BaNi3 in R-3m / SevenNet-l3i5 (machine-learned potential) / G_VRH 31.91 GPa / VRH Young's modulus 86.55 GPa / elastic tensor component C11 192.7 GPa / elastic tensor component C12 79.06 GPa / elastic tensor component C13 44.30 GPa / elastic tensor component C33 186.2 GPa
AsK4P3Si2 in Cm / DFT-r2SCAN / theoretical density 2.275 g/cm3 / average nearest-neighbor distance 2.706 Å / a-axis length 14.71 Å / lattice parameter b 6.156 Å / c lattice constant 6.906 Å / lattice parameter β (conventional cell) 117.3 degrees